The neutral Mg vacancy ($\mathrm{V_{Mg}}$) (site 1 of 3) in Mg$_2$ZrPt$_3$ (P$\bar{3}$m1) (calculated in a cell of 36 atoms) was studied in GGA-PBEsol, where its density of states within about 0.4 eV of the Fermi level equals 0.509 states/eV per atom.
Within HSE, Rh substituting for Ru in B2 TiRu (Pm-3m) (1 in 16) is found to have a density of states within about 0.4 eV of the Fermi level of 0.206 states/eV per atom.
Within GGA-PBEsol, a neutral Co-on-C antisite in La2CoCuC (P4/mmm) (30-atom cell) is found to have a density of states within about 0.4 eV of the Fermi level of 0.688 states/eV per atom.
Within r²SCAN, Ni substituting for In in Ti3InS6 (R-3) (1 in 4) is found to have a density of states within about 0.4 eV of the Fermi level of 0.540 states/eV per atom.
Within LDA, ZrPt2S2Te4 (P3m1) is found to have a density of states within about 0.4 eV of the Fermi level of 0.433 states/eV per atom.
Within GGA-PBEsol, SrCa2Pt9 (R-3m) is found to have a density of states within about 0.4 eV of the Fermi level of 0.574 states/eV per atom.
Within GGA-PBEsol, Au on the Ag site ($\mathrm{Au_{Ag}}$) (14-fold site) in Ag$_4$Zn$_3$ (P6/mmm) (doped with 25% gold) (remark: doubtful: the cells may differ in a second way, such as a distortion that only some of them made, so their differences needn't come from the stated change) is found to have a density of states within about 0.4 eV of the Fermi level of 0.308 states/eV per atom.
TaVMn (Imma) was studied in LDA (VWN) (remark: doubtful: the cells may be in different spin or electronic states, so their differences needn't come from the stated change), where its density of states within about 0.4 eV of the Fermi level equals 1.092 states/eV per atom.